Calculated properties

self-trapped-hole peroxide state (q = +2) in low-density amorphous InGaZnO4 (ρ = 5.53 g/cm³), on atoms within a few Å of an O site at the top of the valence band, originally bonded to Ga at 2.00 Å, Zn at 2.06 Å, In at 2.08 Å, In at 2.16 Å | DD-PBE0 (remark: a learned potential made the glass; not checked against measurements, and a related check on crystals missed; one site in one model; includes a lasting rearrangement of the glass) | (+2/0) CTL below the CBM 2.38 eV | (+2/0) CTL above the VBM 1.29 eV
O2 molecule at an interstitial site in amorphous InGaZnO with an In:Ga:Zn ratio of 2:1:2, at a site beside a void where it rests at charge 0 as a triplet O2 molecule, with O bonded to In at 2.57 Å, and O bonded to no metal | DD-PBE0 (remark: a learned potential made the glass; not checked against measurements, and a related check on crystals missed; one site in one model) | (0/-2) CTL below the CBM 0.93 eV | (0/-1) CTL below the CBM 1.18 eV | (-1/-2) CTL below the CBM 0.68 eV